Crystal  Symmetry  Case  Theory  Remark  Result
hcp Y(0001)  -  -  r²SCAN  on (0001)  ΔE‡_diss from CH4(g) (r²SCAN) 0.712 eV; ETS(CH4 dissociation, r²SCAN) 0.71 eV; DFT-r2SCAN energy of side-by-side CH4 dissociation products -1.29 eV
ZnCuMg2(110)  Fm-3m  -  r²SCAN  on (110), C next to Mg, H to Cu and Mg  ΔE‡_diss from CH4(g) (r²SCAN) 1.512 eV; r²SCAN barrier height ΔE‡ for dissociating adsorbed CH4 1.64 eV; ETS(CH4 dissociation, r²SCAN) 1.51 eV
NiFe2O4  P4122  (001) surface  r²SCAN  on (001), C next to Fe, H to Fe and O  ΔE‡_diss from CH4(g) (r²SCAN) 0.688 eV; r²SCAN barrier height ΔE‡ for dissociating adsorbed CH4 0.83 eV; ETS(CH4 dissociation, r²SCAN) 0.69 eV
MnFe3Al4  P4/mmm  (104) surface  r²SCAN  on (104), next to Mn  ΔE‡_diss from CH4(g) (r²SCAN) 1.066 eV; ETS(CH4 dissociation, r²SCAN) 1.07 eV